Computed values

Co7 Fe2 Y3 in R-3m, #166 by r²SCAN => largest site-resolved magnetic moment 2.87 μB, magnetization 0.93 T, magnitude of the spin polarization at the Fermi level 34 %, FM stabilisation energy against the most favourable competing order 126 meV per magnetic atom
F9 Fe2 Sb1 in C2, #5 by GGA-PBE => largest site-resolved magnetic moment 3.82 μB, magnetization 0.00 T, FM stabilisation energy against the most favourable competing order -241 meV per magnetic atom
Ag1 F4 Li2 in P2₁/c, #14 by r²SCAN => largest site-resolved magnetic moment 0.50 μB, magnetization 0.00 T, FM stabilisation energy against the most favourable competing order -64.1 meV per magnetic atom
Cl6 Sc1 V1 in C2/c, #15 by r2SCAN+U+rVV10 (remark: the magnetic order is undecided) => largest site-resolved magnetic moment 1.75 μB, magnetization 0.00 T, FM stabilisation energy against the most favourable competing order 0.0 meV per magnetic atom
Cu1 Eu2 Li1 Sb2 in Pmmn, #59 by r²SCAN => largest site-resolved magnetic moment 6.88 μB, magnetization 1.07 T, magnitude of the spin polarization at the Fermi level 100 %, FM stabilisation energy against the most favourable competing order 9 meV per magnetic atom
K2FeIO6 in Fm-3m by r2SCAN+U => largest site-resolved magnetic moment 4.00 μB, magnetization 0.00 T, FM stabilisation energy against the most favourable competing order -67 meV per magnetic atom
Cr2 F5 K1 O1 in P4/mmm, #123 by r2SCAN+U => largest site-resolved magnetic moment 2.30 μB, magnetization 0.00 T, FM stabilisation energy against the most favourable competing order -98 meV per magnetic atom
Ba2 Mo1 O6 Th1 in I4/m, #87 by r²SCAN => largest site-resolved magnetic moment 1.04 μB, magnetization 0.00 T, FM stabilisation energy against the most favourable competing order -11 meV per magnetic atom
nickel(II) niobate in P4₂/mnm, #136 by r2SCAN+U (remark: the magnetic order is undecided) => largest site-resolved magnetic moment 1.71 μB, magnetization 0.23 T, FM stabilisation energy against the most favourable competing order 0.0 meV per magnetic atom
MnNbF6 in P-1 by r²SCAN => largest site-resolved magnetic moment 4.21 μB, magnetization 0.00 T, FM stabilisation energy against the most favourable competing order -14 meV per magnetic atom
Au1 Cd2 Ga1 O4 in P-3m1, #164 by r²SCAN => largest site-resolved magnetic moment 0.10 μB, magnetization 0.02 T, magnitude of the spin polarization at the Fermi level 75 %, FM stabilisation energy against the most favourable competing order 6 meV per magnetic atom
Fe2 K1 La1 O6 in P4/mmm, #123 by r²SCAN => largest site-resolved magnetic moment 3.12 μB, magnetization 0.00 T, magnitude of the spin polarization at the Fermi level 0.0 %, FM stabilisation energy against the most favourable competing order -29 meV per magnetic atom